Ru5Si3(010) (Pbam)/Si3Ge(112) (P-4m2) [diamond structure (110)]
functional: r2SCAN+rVV10 with HSE06 band edges
remark: this method failed a lab check: a barrier's change between two metals on one substrate
φBn: 0.463 eV
φBp: 0.362 eV

Y2BiO2(101) (I4/mmm)/Dy2O3(110) (Ia-3)
functional: r2SCAN+rVV10 with HSE06 band edges
remark: this method failed a lab check: a barrier's change between two metals on one substrate; 4f levels left out
φBn: 1.87 eV
φBp: 3.63 eV

RhTe2 contact to monolayer MoSSe (Se side down)
functional: r2SCAN+rVV10 with HSE06 band edges
remark: this method failed a lab check: a barrier's change between two contacts, against spectra
φBn: 1.17 eV
φBp: 0.780 eV

Ag(110) (Fm-3m)/MoO3(100) (Pnma)
functional: r2SCAN+rVV10 with HSE06 band edges
remark: this method failed a lab check: a barrier's change between two metals on one substrate
φBn: 0.269 eV
φBp: 2.93 eV

CrB(111) (Cmcm)/Ca2SnO4(101) (Pbam)
functional: r2SCAN+rVV10 with HSE06 band edges
remark: this method failed a lab check: a barrier's change between two metals on one substrate
φBn: 0.608 eV
φBp: 3.87 eV

CoSi2(110) (Fm-3m)/CdCN2(11-20) (R-3m)
functional: r2SCAN+rVV10 with HSE06 band edges
remark: this method failed a lab check: a barrier's change between two metals on one substrate
φBn: 1.63 eV
φBp: 1.97 eV

Pnma Co2Si(001) on Pnma LaYO3(001)
functional: r2SCAN+rVV10 with HSE06 band edges
remark: this method failed a lab check: a barrier's change between two metals on one substrate
φBn: 2.74 eV
φBp: 3.61 eV

Cd(0001)/ZnO(10−10) (wurtzite type)
functional: r2SCAN+rVV10 with HSE06 band edges
φBn: 0.0837 eV

Cd(0001) (P63/mmc)/YOF(0001) (R-3m)
functional: r2SCAN+rVV10 with HSE06 band edges
remark: this method failed a lab check: a barrier's change between two metals on one substrate
φBn: 2.66 eV
φBp: 4.00 eV

CuAl(001) (C2/m)/RbGeI3(100) (Pm-3m), lattice match 3
functional: r2SCAN+rVV10 with HSE06 band edges
remark: this method failed a lab check: a barrier's change between two metals on one substrate
φBn: 0.624 eV
φBp: -0.266 eV

P63/mmc Zr(10-11) on Fd-3m MgAl2O4(110), fit 2
functional: r2SCAN+rVV10 with HSE06 band edges
remark: this method failed a lab check: a barrier's change between two metals on one substrate
φBn: 2.31 eV
φBp: 4.96 eV

Hf5Ge3(0001) (P63/mcm)/CaF2(111) (Fm-3m)
functional: r2SCAN+rVV10 with HSE06 band edges
remark: this method failed a lab check: a barrier's change between two metals on one substrate
φBn: 1.72 eV
φBp: 7.77 eV

Ta(110)/KCl(001) (rock salt type)
functional: r2SCAN+rVV10 with HSE06 band edges
φBn: 1.77 eV

Ti(0001) (P63/mmc)/CdZnTe2(100) (P-4m2) [zincblende (110)]
functional: r2SCAN+rVV10 with HSE06 band edges
remark: this method failed a lab check: a barrier's change between two metals on one substrate
φBn: 0.834 eV
φBp: 0.695 eV

LaRh2(111) (Fd-3m)/GaGeTe(0001) (R-3m)
functional: r2SCAN+rVV10 with HSE06 band edges
remark: this method failed a lab check: a barrier's change between two metals on one substrate
φBn: 0.299 eV
φBp: 0.505 eV

Pm-3m TbMg(100) on I-4 Cu2ZnSnS4(100)
functional: r2SCAN+rVV10 with HSE06 band edges
remark: this method failed a lab check: a barrier's change between two metals on one substrate; 4f levels left out
φBn: 0.312 eV
φBp: 1.02 eV